| Formula | Case | Method | Remark | EB(Mo 3d5/2) (EF = 0, calibrated to one experimental line) [eV] | Mo 3d5/2 relative binding energy (substrate line set to zero) [eV] |
|---|---|---|---|---|---|
| bare Mo(110) | surface Mo atom (bonded to 10 Mo, and to N of the adsorbate; 0.2 Å above the adsorbate-free surface's top heavy atom; one of 2 alike) beside intact adsorbed Hf(NMe2)4, coverage 0.89 per nm² | PBEsol ΔSCF on r²SCAN+rVV10 geometries | its lab check passed, but had no case like this | 227.81 | -0.09 |